Computed values

Crystal  Symmetry  System  experimental value  Functional  Calculated band gap [eV]
Li$_3$N  Pm-3m, #221  uniaxial [001] strain of +2%  unstrained Li3N (P6/mmm): band gap = 2.2 eV (300 K)  DD-r²SCANH  2.21
HfNiCuIn  F-43m  -1% biaxial strain in the (001) plane  -  HSE06  0.00
BaAg2Sn2  I4/mmm  -1.5% biaxial strain in the (100) plane  -  optB88-vdW  0.00
w-BN  P63mc  -2.4% uniaxial strain along [11-20]  unstrained BN (hexagonal, P63/mmc): band gap = 6.4 eV (approximate)  PBEsol  4.78